Calculated properties

formula & space group & case & functional & remark & surface energy [J m-2] \\
\hline
orthorhombic Ca2 Cd1 Sb2 & Cmc21 & (100)-oriented surface, 9.2-Å-thick slab & DFT (r2SCAN) & - & 0.81 \\
orthorhombic Ag1 S1 Tl1 & Pnma & (010)-oriented surface, 4.3-Å-thick slab & DFT (LDA) & doubtful: it includes the strain energy of another functional's geometry & 0.41 \\
cubic Ir1 Mg2 Nb1 & F-43m & (110)-oriented surface, 4.5-Å-thick slab & DFT (r2SCAN) & - & 1.48 \\
monoclinic Fe2 Ir1 Rh6 & C2/m & (001)-oriented surface, 12.9-Å-thick slab & r2SCAN+rVV10 & doubtful: it includes the strain energy of another functional's geometry & 2.59 \\
Pb2CdS3 & Cmcm & (001) surface, 11.7 Å film & r2SCAN+SOC & doubtful: it includes the strain energy of another functional's geometry & 0.14 \\
tetragonal Ba1 Co1 Si1 & P4/nmm & (100)-oriented surface, 5.8-Å-thick slab & DFT (PBEsol) & - & 0.96 \\
orthorhombic Hg2 Mg1 S3 & Cmc21 & (100)-oriented surface, 6.1-Å-thick slab & N12 & doubtful: it includes the strain energy of another functional's geometry & 0.15 \\
trigonal Co1 Fe5 & P-3m1 & (11-20)-oriented surface, 7.9-Å-thick slab & DFT (PBEsol) & - & 2.83 \\
CoGa2 & I4/mmm & (100) surface, 4.0 Å film & r2SCAN+rVV10 & - & 1.54 \\
AlNbO4 & I41md & (110) surface, 9.1 Å film & SevenNet-0 (machine-learned potential) & - & 0.83 \\
hexagonal Ir1 La1 Zn1 & P-6m2 & (11-20)-oriented surface, 8.6-Å-thick slab & DFT (PBEsol) & - & 1.13 \\
tetragonal Co2 Sn1 Zr2 & P4/mbm & (100)-oriented surface, 10.6-Å-thick slab & HSEsol & doubtful: it includes the strain energy of another functional's geometry & 2.05 \\
tetragonal Ba1 P1 Sc1 & P4/nmm & (101)-oriented surface, 7.8-Å-thick slab & r2SCAN+SOC & doubtful: it includes the strain energy of another functional's geometry & 0.89 \\
tetragonal Ni2 Sc1 Ti1 & P4/mmm & (110)-oriented surface, 6.4-Å-thick slab & DFT (PBEsol) & - & 1.60 \\
hexagonal Ag6 Ca1 Sr2 & P6/mmm & (10-10)-oriented surface, 7.1-Å-thick slab & DFT (PBEsol) & - & 0.82 \\
rhombohedral In1 Sr1 Zn2 & R3m & (11-20)-oriented surface, 6.6-Å-thick slab & DFT (PBEsol) & - & 0.76 \\